* amorphous HfO2 with 6.7 F per nm², reaction Hf(HCOO)* + 3 F* → Hf vacancy + HfF3(HCOO)(g) at a top Hf atom (originally bonded to 5 F and 1 O), 1.19 nm² cell: HSE06-D3(BJ)//r2SCAN+rVV10 (remark: not checked against measurements; one patch of a glass that a learned potential made; the surface is metastable, as it has a lower form) desorption energy of the etch product 4.40 eV
* a-Al$_2$O$_3$ with 7.2 F/nm², reaction AlCl3* → Al vacancy + AlCl3(g) at a top Al atom (originally bonded to 2 O and 2 F), 1.11 nm² cell: rev-vdW-DF2//r2SCAN+rVV10 (remark: not checked against measurements; a state may be metastable; one patch of a glass that a learned potential made; the surface is metastable, as it has a lower form) desorption energy of the etch product 1.77 eV
* β-ZrF$_4$(100) surface, reaction Zr(CO)2* + 4 F* → Zr vacancy + ZrF4(CO)2(g) at a top Zr atom (originally bonded to 6 F), 1.54 nm² cell: r2SCAN+rVV10 (remark: not checked against measurements) desorption energy of the etch product 3.71 eV
* α-AlF3(01-12) with one added AlF3 unit, reaction Al(C2H5)2* + F* → AlF(C2H5)2(g) at the added Al atom (originally bonded to 5 F), 1.92 nm² cell: HSE06-D3(BJ)//r2SCAN+rVV10 (remark: not checked against measurements; a state may be metastable) desorption energy of the etch product 2.85 eV